Calculated properties

At the r2SCAN+rVV10 level, BiScSe3 (Pnma) shows a net magnetic moment μ of 0.0 μB per atom.
According to r2SCAN, Hf2TaC2N (P63/mmc) has a compression modulus of 284 GPa.